Relaxed structures from a DFT study of Se on P's site at the P core of the 90° Shockley partial in InP (F-43m)

They can include metastable forms and reference structures, such as a clean host or a free molecule. Learned potentials proposed many of the starting structures, and made any amorphous part.

The defect in the dipole's cell (In288P287Se, charge +1), relaxed in r2SCAN:
576
Lattice="20.4103 -20.5032 0.021 22.9027 20.5032 -0.0398 0 0 16.707" pbc="T T T"
P 11.417 -10.661 0.023
P 21.138 -7.261 0.002
P 28.301 -7.267 0
In 8.951 -6.362 0.016
In 23.547 -6.398 -0.001
In 30.7 -6.438 0.021
P 30.777 -3.868 0.007
P 37.696 -3.938 -0.011
P 8.853 -3.809 0.014
P 23.694 -3.837 -0.005
In 3.969 -2.979 0.004
In 18.931 -2.984 -0.004
P 19.366 -0.451 -0.009
In 8.186 0.407 0.033
P 36.882 2.933 -0.016
P 22.071 2.99 -0.011
In 17.376 3.899 -0.006
In 24.485 3.867 -0.014
P 17.441 6.443 0.003
P 24.598 6.421 -0.007
P 31.879 6.365 0.038
In 19.831 7.281 -0.005
In 27.014 7.27 -0.002
In 34.297 7.265 -0.016
P 12.647 9.788 -0.015
P 19.842 9.832 0.002
P 27.053 9.829 -0.006
In 15.04 10.619 0.03
In 22.237 10.691 -0.011
In 29.469 10.691 0.006
P 22.185 13.249 -0.018
P 29.441 13.251 -0.015
In 17.392 14.013 -0.008
In 24.59 14.103 -0.023
P 3.537 -0.441 0.064
In 31.844 3.788 0.097
P 15.005 13.171 0.086
In 14.546 0.594 0.195
In 33.179 -3.1 0.286
P 33.927 -0.618 0.9
In 12.056 0.596 1.462
P 36.01 -0.649 1.71
P 12.755 -3.717 1.928
In 12.674 -6.292 2.029
P 30.046 -0.501 2.004
In 25.385 0.446 1.99
In 40.865 0.433 2.025
P 11.425 3.038 2.012
In 35.45 3.757 1.961
In 6.757 3.896 2.031
In 13.787 3.941 2.046
In 9.065 7.278 2.028
In 23.233 17.505 2.047
P 22.852 20.054 2.044
P 17.636 -17.517 2.066
In 20.058 -16.645 2.087
P 19.913 -14.094 2.092
P 27.081 -14.061 2.066
In 15.036 -13.259 2.084
In 22.325 -13.239 2.09
P 15.036 -10.686 2.094
P 22.286 -10.683 2.087
P 29.447 -10.682 2.076
In 31.857 -9.905 2.087
In 10.211 -9.753 2.115
In 17.466 -9.819 2.092
In 24.687 -9.822 2.088
P 31.841 -7.365 2.091
P 17.517 -7.256 2.099
P 24.719 -7.267 2.086
P 10.232 -7.171 2.102
In 19.945 -6.402 2.092
In 27.119 -6.425 2.084
P 27.224 -3.865 2.075
P 5.224 -3.814 2.105
P 20.099 -3.843 2.096
In 36.513 -3.177 2.092
In 22.523 -2.967 2.079
In 29.618 -3.046 2.093
In 7.649 -2.912 2.14
In 15.282 -2.925 2.058
P 15.908 -0.44 2.116
P 22.948 -0.427 2.057
In 4.787 0.431 2.13
In 18.28 0.426 2.106
P 4.391 2.977 2.07
P 18.507 2.982 2.082
P 25.706 2.993 2.062
In 28.154 3.829 2.072
In 20.898 3.854 2.082
P 35.505 6.331 2.072
P 21.005 6.411 2.085
P 28.239 6.395 2.081
P 13.84 6.475 2.08
In 16.245 7.26 2.092
In 23.403 7.281 2.084
In 30.665 7.251 2.126
P 16.245 9.807 2.114
P 23.437 9.84 2.081
P 30.704 9.828 2.095
In 18.635 10.658 2.092
In 25.846 10.7 2.081
P 18.586 13.213 2.093
P 25.813 13.26 2.071
In 20.974 14.078 2.073
In 28.229 14.13 2.076
P 20.843 16.637 2.052
In 34.222 -6.551 2.22
P 33.003 2.879 2.249
P 7.239 -0.375 2.252
P 34.161 -4.007 2.409
In 32.344 0.397 2.656
P 12.321 -0.418 3.853
In 37.098 0.26 3.96
In 28.826 0.424 4.039
In 11.647 -2.881 4.087
P 26.444 -0.439 4.129
P 39.595 -0.446 4.054
P 14.923 2.973 4.119
P 7.875 3.105 4.141
In 10.267 3.938 4.111
P 10.256 6.48 4.119
P 24.441 16.647 4.141
In 19.649 17.502 4.131
P 21.228 -17.52 4.181
In 23.634 -16.659 4.183
In 16.56 -16.61 4.175
P 16.274 -14.089 4.181
P 23.506 -14.107 4.179
In 25.904 -13.252 4.172
In 18.714 -13.232 4.179
P 11.419 -10.672 4.194
P 18.678 -10.68 4.178
P 25.853 -10.7 4.174
In 28.25 -9.875 4.169
In 13.835 -9.761 4.172
In 21.097 -9.827 4.176
P 21.14 -7.271 4.174
P 28.247 -7.332 4.174
P 13.862 -7.181 4.151
In 30.658 -6.599 4.187
In 16.313 -6.361 4.183
In 23.545 -6.402 4.171
In 9.03 -6.231 4.193
P 30.639 -4.073 4.166
P 37.705 -3.904 4.203
P 16.433 -3.8 4.189
P 23.685 -3.846 4.166
P 9.068 -3.627 4.198
In 3.943 -2.99 4.184
In 18.9 -2.963 4.177
In 26.089 -2.987 4.161
P 3.542 -0.447 4.174
P 19.364 -0.433 4.234
In 1.143 0.433 4.15
In 14.717 0.401 4.193
In 21.792 0.437 4.176
P 29.349 2.947 4.183
P 22.087 2.988 4.164
Se 36.844 2.963 4.158
In 17.311 3.83 4.162
In 24.501 3.858 4.154
P 17.408 6.389 4.179
P 24.615 6.42 4.164
P 31.867 6.362 4.243
In 19.801 7.248 4.172
In 12.653 7.286 4.168
In 27.03 7.285 4.166
In 34.286 7.253 4.161
P 12.64 9.827 4.174
P 19.828 9.805 4.176
P 27.079 9.853 4.164
In 15.049 10.609 4.21
In 22.222 10.675 4.17
In 29.498 10.739 4.175
P 22.176 13.234 4.163
P 29.51 13.318 4.158
In 17.394 14.035 4.188
In 24.579 14.091 4.157
In 31.824 3.792 4.328
P 15.026 13.151 4.263
In 8.363 0.587 4.38
In 32.923 -3.135 4.491
P 32.248 -0.641 5.131
In 10.848 0.589 5.652
P 30.17 -0.633 5.952
P 36.113 -0.499 6.143
In 29.579 -3.13 6.238
In 40.835 0.419 6.159
In 25.357 0.461 6.246
P 11.431 3.038 6.175
In 20.888 3.84 6.248
In 13.822 3.856 6.222
In 28.121 3.86 6.246
P 13.834 6.413 6.238
In 9.067 7.274 6.22
P 25.804 13.243 6.243
In 20.974 14.087 6.249
In 28.218 14.107 6.24
P 20.839 16.649 6.228
In 23.229 17.516 6.227
P 22.859 20.069 6.193
P 17.613 -17.529 6.29
In 20.043 -16.659 6.277
P 19.903 -14.104 6.271
P 27.082 -14.067 6.274
In 15.083 -13.21 6.285
In 22.317 -13.249 6.269
P 15.055 -10.651 6.256
P 22.277 -10.692 6.268
P 29.449 -10.682 6.26
In 31.853 -9.882 6.288
In 10.213 -9.757 6.282
In 17.484 -9.807 6.267
In 24.678 -9.83 6.259
P 17.531 -7.251 6.257
P 24.705 -7.276 6.263
P 31.843 -7.34 6.299
P 10.232 -7.174 6.278
In 27.107 -6.453 6.265
In 19.956 -6.401 6.262
In 12.673 -6.295 6.263
P 27.188 -3.898 6.261
P 5.204 -3.844 6.263
P 20.106 -3.847 6.255
P 12.744 -3.713 6.269
In 36.505 -3.063 6.278
In 22.528 -2.976 6.257
In 7.616 -2.919 6.264
In 15.25 -2.91 6.3
P 6.994 -0.432 6.314
P 22.955 -0.438 6.262
In 4.628 0.425 6.297
In 18.121 0.432 6.307
P 4.382 2.982 6.258
P 18.484 2.977 6.254
P 25.688 3.005 6.254
In 6.758 3.887 6.257
P 20.999 6.401 6.258
P 28.229 6.418 6.263
P 35.552 6.445 6.257
In 16.229 7.242 6.269
In 23.401 7.267 6.251
In 30.652 7.277 6.313
P 16.241 9.793 6.296
P 23.434 9.827 6.255
P 30.699 9.846 6.271
In 18.633 10.643 6.265
In 25.843 10.684 6.253
P 18.594 13.198 6.266
In 34.235 -6.538 6.367
P 15.661 -0.375 6.416
P 33.185 2.929 6.432
In 35.539 3.921 6.44
P 34.189 -3.99 6.487
In 33.826 0.454 6.831
P 10.575 -0.435 8.028
In 29.121 0.434 8.195
In 37.365 0.396 8.173
In 25.897 -13.202 8.346
P 25.872 -10.653 8.349
In 28.277 -9.823 8.346
P 13.896 -7.225 8.328
P 16.486 -3.839 8.345
P 23.694 -3.837 8.349
In 18.931 -2.984 8.35
In 26.099 -2.962 8.343
In 11.273 -2.901 8.26
P 19.366 -0.451 8.344
P 39.747 -0.457 8.283
P 26.64 -0.433 8.261
In 21.767 0.442 8.329
P 7.932 2.981 8.322
P 22.072 2.99 8.342
P 29.381 2.976 8.314
P 15.002 3.106 8.334
In 10.294 3.892 8.275
In 17.377 3.9 8.348
In 24.485 3.867 8.34
In 39.296 3.872 8.339
P 10.254 6.44 8.301
P 24.598 6.421 8.347
In 12.655 7.245 8.325
In 19.831 7.281 8.348
P 12.647 9.789 8.339
P 27.053 9.829 8.348
In 22.237 10.691 8.344
P 22.185 13.25 8.339
P 29.441 13.251 8.339
In 17.391 14.018 8.349
In 24.59 14.104 8.332
P 24.458 16.661 8.316
In 19.641 17.485 8.323
P 21.224 -17.524 8.365
In 23.624 -16.657 8.364
P 16.285 -14.081 8.371
P 23.511 -14.099 8.357
In 18.712 -13.229 8.364
P 11.416 -10.651 8.379
P 18.677 -10.672 8.359
In 13.846 -9.791 8.355
In 21.094 -9.819 8.356
P 21.138 -7.261 8.356
P 28.301 -7.267 8.354
In 8.951 -6.361 8.37
In 16.337 -6.39 8.351
In 23.547 -6.398 8.353
In 30.7 -6.437 8.376
P 30.778 -3.868 8.361
P 37.694 -3.932 8.353
P 8.853 -3.809 8.368
In 3.968 -2.978 8.359
P 3.536 -0.441 8.419
In 1.115 0.424 8.359
In 8.187 0.407 8.387
P 36.885 2.935 8.369
P 17.441 6.443 8.357
P 31.879 6.366 8.394
In 27.014 7.27 8.355
In 34.292 7.279 8.366
P 19.842 9.832 8.356
In 15.041 10.621 8.385
In 29.469 10.691 8.363
P 15.005 13.172 8.441
In 14.546 0.594 8.548
In 31.843 3.789 8.481
In 33.178 -3.096 8.643
P 33.929 -0.62 9.256
In 12.057 0.596 9.815
P 36.004 -0.631 10.093
P 12.755 -3.715 10.281
In 25.385 0.446 10.345
P 17.624 -17.507 10.446
P 19.915 -14.092 10.448
P 27.082 -14.061 10.419
In 22.324 -13.239 10.445
P 15.037 -10.68 10.448
P 22.286 -10.683 10.441
P 29.447 -10.682 10.429
In 31.858 -9.904 10.441
In 17.467 -9.818 10.45
In 24.687 -9.821 10.441
P 31.843 -7.364 10.445
P 24.72 -7.266 10.439
In 19.946 -6.401 10.446
In 27.119 -6.425 10.438
In 12.674 -6.291 10.383
P 27.225 -3.865 10.429
P 20.1 -3.842 10.45
In 22.523 -2.967 10.433
In 29.619 -3.043 10.447
In 15.282 -2.925 10.412
P 30.05 -0.5 10.359
P 22.947 -0.427 10.411
In 40.852 0.447 10.396
P 4.393 2.976 10.426
P 11.425 3.038 10.365
P 18.507 2.983 10.435
P 25.706 2.993 10.416
In 28.154 3.829 10.43
In 6.758 3.896 10.385
In 13.787 3.94 10.399
In 20.898 3.854 10.436
P 35.506 6.325 10.425
P 21.005 6.411 10.438
P 28.241 6.395 10.436
P 13.84 6.475 10.434
In 9.065 7.279 10.382
In 16.244 7.26 10.446
In 23.403 7.28 10.438
P 23.437 9.84 10.435
In 18.635 10.658 10.446
In 25.846 10.7 10.435
P 18.586 13.213 10.446
P 25.814 13.261 10.425
In 20.972 14.081 10.429
In 28.229 14.13 10.43
P 20.84 16.64 10.411
In 23.228 17.508 10.403
P 22.841 20.056 10.4
In 20.039 -16.644 10.451
In 15.028 -13.254 10.46
In 10.211 -9.75 10.475
P 17.519 -7.254 10.453
P 10.232 -7.169 10.457
P 5.224 -3.814 10.46
In 36.513 -3.148 10.455
In 7.649 -2.912 10.494
P 15.908 -0.439 10.469
In 4.787 0.431 10.485
In 18.28 0.426 10.46
In 35.532 3.73 10.457
In 30.669 7.248 10.489
P 16.245 9.807 10.468
P 30.705 9.826 10.45
In 34.223 -6.547 10.575
P 7.239 -0.375 10.605
P 33.029 2.885 10.605
P 34.165 -4.004 10.763
In 32.346 0.416 11.006
P 12.321 -0.418 12.207
In 37.087 0.424 12.341
In 11.648 -2.881 12.441
P 39.563 -0.439 12.409
In 28.827 0.427 12.391
P 21.227 -17.52 12.535
In 23.631 -16.659 12.537
P 16.278 -14.101 12.534
P 23.507 -14.106 12.532
In 25.904 -13.252 12.525
In 18.701 -13.241 12.533
P 11.421 -10.673 12.55
P 18.678 -10.684 12.531
P 25.853 -10.7 12.527
In 28.251 -9.875 12.522
In 13.834 -9.758 12.526
In 21.094 -9.828 12.53
P 21.141 -7.271 12.528
P 28.247 -7.332 12.527
P 13.862 -7.178 12.505
In 30.659 -6.599 12.54
In 16.314 -6.36 12.536
In 23.545 -6.402 12.525
In 9.031 -6.23 12.548
P 30.64 -4.073 12.519
P 16.433 -3.799 12.543
P 23.686 -3.846 12.52
In 3.941 -2.989 12.537
In 18.9 -2.963 12.531
In 26.089 -2.987 12.515
P 3.539 -0.447 12.527
P 26.445 -0.44 12.483
In 1.138 0.433 12.503
In 14.718 0.401 12.546
In 21.792 0.437 12.53
P 29.354 2.947 12.537
P 14.923 2.973 12.472
P 22.086 2.988 12.518
P 36.852 2.969 12.508
P 7.877 3.104 12.494
In 17.311 3.83 12.515
In 39.291 3.845 12.486
In 10.268 3.938 12.464
In 24.5 3.858 12.508
P 17.408 6.389 12.533
P 24.615 6.42 12.518
P 10.256 6.48 12.472
In 19.801 7.247 12.525
In 34.303 7.247 12.52
In 12.653 7.286 12.521
In 27.031 7.285 12.52
P 12.64 9.826 12.527
P 19.828 9.804 12.529
P 27.08 9.852 12.518
In 22.222 10.675 12.523
In 29.499 10.738 12.529
P 22.176 13.233 12.516
P 29.511 13.318 12.512
In 17.393 14.037 12.54
In 24.578 14.092 12.51
P 24.44 16.648 12.494
In 19.639 17.522 12.486
P 37.705 -3.907 12.554
P 9.068 -3.627 12.552
P 19.364 -0.433 12.588
P 31.877 6.355 12.598
In 15.049 10.609 12.564
P 15.026 13.151 12.617
In 8.363 0.587 12.734
In 31.839 3.778 12.685
In 32.924 -3.131 12.842
P 32.251 -0.639 13.481
In 10.848 0.588 14.006
P 30.173 -0.633 14.302
P 36.116 -0.505 14.483
In 40.826 0.431 14.495
P 11.431 3.037 14.528
P 22.851 20.071 14.545
P 17.599 -17.519 14.616
In 20.022 -16.658 14.619
P 19.904 -14.102 14.622
P 27.082 -14.067 14.627
In 15.071 -13.211 14.616
In 22.316 -13.249 14.621
P 22.277 -10.692 14.621
P 29.448 -10.682 14.613
P 15.054 -10.65 14.609
In 31.852 -9.883 14.641
In 10.215 -9.759 14.635
In 17.482 -9.808 14.616
In 24.677 -9.83 14.612
P 17.531 -7.252 14.61
P 24.706 -7.276 14.616
P 10.233 -7.175 14.633
In 27.107 -6.453 14.618
In 19.956 -6.401 14.614
In 12.673 -6.295 14.618
P 27.189 -3.898 14.614
P 5.204 -3.844 14.615
P 20.106 -3.847 14.608
P 12.744 -3.713 14.623
In 29.579 -3.128 14.59
In 36.504 -3.058 14.623
In 22.528 -2.976 14.61
In 7.616 -2.919 14.617
P 22.955 -0.438 14.615
In 4.627 0.425 14.649
In 25.358 0.46 14.599
P 4.383 2.982 14.609
P 18.484 2.977 14.608
P 25.688 3.005 14.607
In 20.888 3.84 14.602
In 6.759 3.887 14.61
In 13.822 3.855 14.575
In 28.122 3.859 14.595
In 35.628 3.852 14.622
P 13.834 6.413 14.591
P 20.999 6.401 14.611
P 28.231 6.417 14.616
P 35.556 6.409 14.608
In 16.228 7.242 14.623
In 9.067 7.274 14.574
In 23.4 7.267 14.604
P 16.241 9.792 14.649
P 23.434 9.827 14.608
P 30.701 9.845 14.624
In 18.633 10.642 14.617
In 25.843 10.684 14.605
P 18.595 13.196 14.616
P 25.804 13.243 14.596
In 20.973 14.089 14.6
In 28.218 14.108 14.593
P 20.836 16.65 14.576
In 23.226 17.52 14.579
P 31.843 -7.34 14.652
In 34.234 -6.538 14.72
In 15.25 -2.91 14.654
P 6.994 -0.432 14.667
In 18.121 0.432 14.661
In 30.657 7.274 14.658
P 34.189 -3.99 14.838
P 15.661 -0.375 14.77
P 33.215 2.941 14.784
In 33.838 0.465 15.17
P 10.575 -0.435 16.382
In 29.123 0.433 16.542
In 37.369 0.398 16.5
In 11.272 -2.901 16.613
P 39.749 -0.458 16.628
P 26.642 -0.433 16.614
In 10.294 3.892 16.628
P 21.223 -17.524 16.704
In 23.623 -16.657 16.713
P 16.284 -14.082 16.708
P 23.511 -14.099 16.71
In 18.711 -13.23 16.712
In 25.896 -13.202 16.7
P 18.677 -10.673 16.711
P 25.872 -10.653 16.702
In 13.844 -9.793 16.704
In 21.094 -9.82 16.709
In 28.277 -9.823 16.699
P 13.896 -7.227 16.682
In 16.337 -6.392 16.703
P 16.486 -3.84 16.699
In 26.099 -2.962 16.696
In 1.116 0.425 16.704
In 21.767 0.442 16.682
P 7.932 2.981 16.676
P 29.382 2.975 16.664
P 15.002 3.106 16.688
In 39.295 3.871 16.668
P 10.254 6.44 16.654
In 12.655 7.245 16.679
P 24.458 16.66 16.665
In 19.642 17.484 16.671
